Cu2PdSn (P4/mmm) by r²SCAN+rVV10 (remark: doubtful: it includes the strain energy of another functional's geometry) → mixing enthalpy with respect to Pm-3m Pd3Sn and Pm-3m Cu3Sn -33.93 meV per atom